- aqueous conversion of [Ca(OH)2(H2O)6] (distorted dodecahedral, singlet) to [Ca(OH)2(H2O)5] (capped trigonal prismatic, singlet), balancing H2O in the liquid state: LC-ωPBE-D3(BJ)/SMD//B3LYP-D4 with no outer waters (remark: not checked against measurements) standard Gibbs energy change at 25 °C -3.0 kJ/mol
- aqueous conversion of [Sb(C4H3O6)(OH)]⁻ (distorted trigonal pyramidal, singlet, ligand bound by 1 alcohol O and 1 carboxyl O, protonated at alcohol O) to [Sb(C4H3O6)(OH)(H2O)]⁻ (seesaw, singlet, ligand bound by 1 alcohol O and 1 carboxyl O, protonated at alcohol O), balanced by liquid water; ligand, in any protonation state: L-tartrate: PBE0-D3(BJ)/SMD//B3LYP-D4 with no outer waters (remark: not checked against measurements) standard Gibbs energy change at 25 °C 7.4 kJ/mol
- aqueous conversion of [BiF2(OH)(H2O)2] (distorted square pyramidal, singlet) to [BiF2(OH)] (trigonal pyramidal, singlet), balancing H2O in the liquid state: ωB97M-V/SMD//B3LYP-D4 with no outer waters (remark: not checked against measurements) standard Gibbs energy change at 25 °C -7.8 kJ/mol
- the aqueous conversion of [CdF(H2O)5]⁺ (octahedral, singlet) to [CdF(H2O)4]⁺ (trigonal bipyramidal, singlet), balanced by liquid water: LC-ωPBE-D3(BJ)/SMD//B3LYP-D4 with no outer waters (remark: not checked against measurements) standard Gibbs energy change at 25 °C 1.0 kJ/mol
- the aqueous conversion of [Al(HO2)(OH)(H2O)4]⁺ (octahedral, singlet, ligand bound by 1 O, protonated at O) to [Al(HO2)(OH)(H2O)3]⁺ (trigonal bipyramidal, singlet, ligand bound by 1 O, protonated at O), balanced by liquid water; ligand, in any protonation state: peroxide: ωB97M-V/SMD//B3LYP-D4 with no outer waters (remark: not checked against measurements) standard Gibbs energy change at 25 °C 5.8 kJ/mol
- aqueous conversion of [Pb(C3H2O4)(H2O)3] (distorted seesaw, singlet, ligand bound by 1 carboxyl O) to [Pb(C3H2O4)(H2O)2] (seesaw, singlet, ligand bound by 2 carboxyl O), balanced by liquid water; ligand, in any protonation state: malonate: LC-ωPBE-D3(BJ)/SMD//B3LYP-D4 with no outer waters (remark: not checked against measurements) standard Gibbs energy change at 25 °C -16.7 kJ/mol
- aqueous conversion of [Ni(C2H6NO)(H2O)4]⁺ (octahedral, triplet, ligand bound by 1 alcohol O and 1 amine N) to [Ni(C2H7NO)(OH)(H2O)3]⁺ (octahedral, triplet, ligand bound by 1 alcohol OH and 1 amine N, protonated at coordinated alcohol O), balanced by liquid water; ligand, in any protonation state: ethanolamine: LC-ωPBE-D3(BJ)/SMD//B3LYP-D4 with no outer waters (remark: not checked against measurements) standard Gibbs energy change at 25 °C 5.7 kJ/mol
- aqueous conversion of [Y(OH)(H2O)7]²⁺ (dodecahedral, singlet) to [Y(OH)(H2O)5]²⁺ (octahedral, singlet), balancing H2O in the liquid state: r²SCAN-D4/SMD//B3LYP-D4 with no outer waters (remark: not checked against measurements) standard Gibbs energy change at 25 °C 13.3 kJ/mol
- aqueous conversion of [Hg(C3H4N2)(H2O)5]²⁺ (distorted octahedral, singlet, ligand bound by 1 ring N, protonated at ring N) to [Hg(C3H4N2)(H2O)]²⁺ (linear, singlet, ligand bound by 1 ring N, protonated at ring N), balanced by liquid water; ligand, in any protonation state: imidazole: r²SCAN-D4/SMD//B3LYP-D4 with no outer waters (remark: not checked against measurements) standard Gibbs energy change at 25 °C 18.0 kJ/mol
- aqueous conversion of [Ru(C5H8NO2)(H2O)4]²⁺ (octahedral, doublet, ligand bound by 1 amine N and 1 carboxyl O) to [Ru(C5H9NO2)(OH)(H2O)4]²⁺ (octahedral, doublet, ligand bound by 1 carboxyl O, protonated at amine N), balanced by liquid water; ligand, in any protonation state: L-prolinate: ωB97M-V/SMD//B3LYP-D4 with no outer waters (remark: not checked against measurements) standard Gibbs energy change at 25 °C 17.3 kJ/mol
- the aqueous conversion of [Zn(CH3S)(H2O)4]⁺ (distorted trigonal bipyramidal, singlet, ligand bound by 1 thiol S) to [Zn(CH3S)(H2O)5]⁺ (octahedral, singlet, ligand bound by 1 thiol S), balanced by liquid water; ligand, in any protonation state: methanethiolate: ωB97M-V/SMD//B3LYP-D4 with no outer waters (remark: not checked against measurements) standard Gibbs energy change at 25 °C 7.1 kJ/mol
- aqueous conversion of [Pb(C3H4N2)(OH)(H2O)2]⁺ (distorted seesaw, singlet, ligand bound by 1 ring N, protonated at ring N) to [Pb(C3H4N2)(OH)]⁺ (bent, singlet, ligand bound by 1 ring N, protonated at ring N), balanced by liquid water; ligand, in any protonation state: pyrazole: r²SCAN-D4/SMD//B3LYP-D4 with no outer waters (remark: not checked against measurements) standard Gibbs energy change at 25 °C 14.8 kJ/mol
- aqueous conversion of [Ge(C4H4O6)(OH)3(H2O)]⁻ (distorted octahedral, singlet, ligand bound by 1 alcohol O and 1 carboxyl O, protonated at alcohol O and carboxyl O) to [Ge(C4H4O6)(OH)3]⁻ (trigonal bipyramidal, singlet, ligand bound by 1 alcohol O and 1 carboxyl O, protonated at alcohol O and carboxyl O), balanced by liquid water; ligand, in any protonation state: L-tartrate: PBE0-D3(BJ)/SMD//B3LYP-D4 with no outer waters (remark: not checked against measurements) standard Gibbs energy change at 25 °C -21.8 kJ/mol
- aqueous conversion of [Hf(NCS)(OH)3(H2O)2] (distorted octahedral, singlet, ligand bound by 1 N) to [Hf(NCS)(OH)3(H2O)3] (pentagonal bipyramidal, singlet, ligand bound by 1 N), balanced by liquid water; ligand, in any protonation state: thiocyanate: LC-ωPBE-D3(BJ)/SMD//B3LYP-D4 with no outer waters (remark: not checked against measurements) standard Gibbs energy change at 25 °C 34.4 kJ/mol
- aqueous conversion of [Hg(NO3)(H2O)5]⁺ (octahedral, singlet, ligand bound by 1 O) to [Hg(NO3)(H2O)4]⁺ (octahedral, singlet, ligand bound by 2 O), balanced by liquid water; ligand, in any protonation state: nitrate: ωB97M-V/SMD//B3LYP-D4 with no outer waters (remark: not checked against measurements) standard Gibbs energy change at 25 °C -8.9 kJ/mol
- aqueous conversion of [Zn(CH4N2S)(H2O)5]²⁺ (octahedral, singlet, ligand bound by 1 S) to [Zn(CH4N2S)(H2O)4]²⁺ (trigonal bipyramidal, singlet, ligand bound by 1 S), balanced by liquid water; ligand, in any protonation state: thiourea: LC-ωPBE-D3(BJ)/SMD//B3LYP-D4 with no outer waters (remark: not checked against measurements) standard Gibbs energy change at 25 °C -5.0 kJ/mol